First-principles data

| Formula | Theory | Remark | Result |
|---|---|---|---|
| vacancy–substitutional complex V_S–Sn_W in a freestanding 2H-WS2 sheet | rev-vdW-DF2 | not checked against measurements | formation energy when neutral (from α-Sn, bcc W and α-S) 7.00 eV |
| (Mo_Se–V_Se) pair, both in one Se plane, in free-standing trigonal-prismatic (2H) monolayer MoSe2 | HSE06 | not checked against measurements | formation energy when neutral (from bcc Mo and solid Se) 7.27 eV; formation energy of the neutral defect under Mo-rich conditions 4.96 eV; formation energy of the neutral defect under Se-rich conditions 9.58 eV |
| Y_N in free-standing monolayer h-BN | HSE06 | the same atoms are lower as another defect; a lower bound, as the guest's own compounds aren't counted; not checked against measurements | formation energy of the neutral defect (B-rich, Y from hcp Y) 7.16 eV; formation energy of the neutral defect (N-rich, Y from hcp Y) 9.83 eV |
| a vacancy of S beside a vacancy of S in the same plane in free-standing monolayer 1T-ZrS2 | rev-vdW-DF2 | depends on the cell's size; not checked against measurements | charge-neutral formation energy, α-S reference 5.75 eV; formation energy of the neutral defect under Zr-rich conditions 1.05 eV; formation energy of the neutral defect under S-rich conditions 5.75 eV |
| freestanding 2H-phase MoS2 monolayer with one S atom replaced by N under 4% in-plane biaxial tension | rev-vdW-DF2 | not checked against measurements | E_f(q=0), references N2 gas and α-S 2.04 eV |
| pair of oxygen atoms replacing neighboring selenium atoms on opposite faces of a free-standing 2H-phase WSe2 monolayer | HSE06 | a lower bound, as the guest's own compounds aren't counted; not checked against measurements | defect formation energy in the neutral charge state, W-rich limit, O2 gas as the O reservoir -4.92 eV; defect formation energy in the neutral charge state, Se-rich limit, O2 gas as the O reservoir -2.97 eV |
| an adatom of Mo on free-standing monolayer phosphorene | r²SCAN+rVV10 | the same atoms are lower as another defect; not checked against measurements | E^f[D^0] with bcc Mo as the Mo reservoir 2.86 eV |
| Ni adatom on free-standing monolayer GaSe | rev-vdW-DF2 | the same atoms are lower as another defect; not checked against measurements | formation energy of the neutral defect relative to bulk fcc Ni 2.13 eV |
| single C-for-Cl substitution in a free-standing monolayer of beta-ZrNCl | HSE06 | not checked against measurements | formation energy when neutral (from graphite and Cl2 gas) 6.68 eV |
| an adatom of Se on free-standing monolayer 1T-SnSe2 | r²SCAN+rVV10 | not checked against measurements | charge-neutral formation energy relative to the elemental solid of Se 0.90 eV; formation energy of the neutral defect under Sn-rich conditions 1.46 eV; formation energy of the neutral defect under Se-rich conditions 0.90 eV |
| free-standing 1T-SnS2 monolayer with Al at the S site | r²SCAN+rVV10 | the same atoms are lower as another defect; not checked against measurements | formation energy when neutral (from fcc Al and α-S) 3.43 eV |
| Cu on Hf's site in free-standing monolayer 1T-HfS2 | rev-vdW-DF2 | a lower bound, as the guest's own compounds aren't counted; not checked against measurements | formation energy in charge state 0, Hf-rich conditions, with Cu in equilibrium with fcc Cu 6.51 eV; formation energy in charge state 0, S-rich conditions, with Cu in equilibrium with fcc Cu 1.79 eV |
| P_Te defect in a free-standing 2H-MoTe2 monolayer | r²SCAN+rVV10 | not checked against measurements | formation energy when neutral (from black P and solid Te) 0.61 eV |
| a vacancy of S beside a vacancy of S in the same plane in free-standing monolayer GaS | r²SCAN+rVV10 | not checked against measurements | charge-neutral formation energy, α-S reference 6.00 eV; formation energy of the neutral defect under Ga-rich conditions 3.07 eV; formation energy of the neutral defect under S-rich conditions 6.00 eV |